With r2SCAN+rVV10//rev-vdW-DF2, we obtain for the reaction Rh(CH3C(O)CHC(CH2)O)(acac)2* → Rh(acac)2* + CH3C(O)CHC(CH2)O* on Rh(211) (acac: acetylacetonate) (remark: this method puts whole depositions too far uphill; the slab's lower magnetic state isn't used) a reaction energy with each species adsorbed separately of -0.78 eV.

Calculations on non-polar orthorhombic (Pbcn) HfO2 with Al on 6.25% of the cation sites, Si on 3.12% of the cation sites and compensating vacancies on 1.56% of the O sites (stress-free, one quasi-random Hf29Al2SiO63 cell) with HSE06 on r2SCAN+rVV10 geometries (remark: not checked against measurements) yield a theoretical band gap E$_{g}$ (counting any defect levels) of 5.53 eV.